compound & symmetry & case & method & remark & result \\
\hline
tetragonal ordered MgS$_{0.5}$Se$_{0.5}$ & P$\bar{4}$m2 & +0.5% biaxial strain in the (100) plane & GGA-PBEsol & - & E(ε) − E(0) 0.298 meV atom⁻¹; average in-plane normal stress (+ tensile, − compressive) 0.414 GPa \\
rhombohedral Pb$_3$ZnSe$_2$Te$_2$ & R3m & - & GFN1-xTB (tight binding) & without LO-TO splitting & highest optical phonon frequency at Γ 179 1/cm \\
monoclinic VW$_2$ & C2/m & - & HSE & without LO-TO splitting & highest optical phonon frequency at Γ 306 1/cm \\
BaTeWO6 & P3 & - & PET-OMAD-S+D3(BJ) (machine-learned potential) & - & bulk modulus B 53 GPa \\
PbSn2ZnS4 & Cm & - & r²SCAN & - & volume 25.7 Å3/atom \\
tetragonal MgSc$_2$Zr & P4mm & - & LAK & - & near-Fermi-level density of states (DOS, window half-width ≈ 0.2 eV) 0.998 states/eV per atom; ⟨v$_F$⟩ 2.409 10⁵ m/s \\
tetragonal ScZrTi$_2$Sb$_2$ & I4mm & - & r²SCAN & - & E$_f$ -0.77 eV atom⁻¹ \\
tetragonal WPtAg & P4/nmm & -2.4% biaxial strain in the (001) plane & r2SCAN+D3(BJ)-ATM+SOC & - & volume 15.5 Å3/atom \\
orthorhombic HfTi$_2$PtAu$_2$Al$_3$ & Amm2 & - & optB88-vdW & - & E$_f$ -0.70 eV atom⁻¹ \\
CsCl-type VRu & - & +1.5% biaxial strain in the (110) plane & r²SCAN & - & density 9.341 g/cm3; mean NN distance 2.574 Å; shortest Ru–neighbor distance in the first coordination shell 2.574 Å; longest Ru bond length in the first coordination shell 2.625 Å; strain perpendicular to the (110) plane -1.496 % \\
Pt2CuZn5 & I4/mmm & - & r2SCAN+rVV10 & - & E$_f$ -0.38 eV atom⁻¹ \\
orthorhombic IF$_3$ & Cmc2$_1$ & - & rVV10 & doubtful; without LO-TO splitting & highest optical phonon frequency at Γ 538 1/cm \\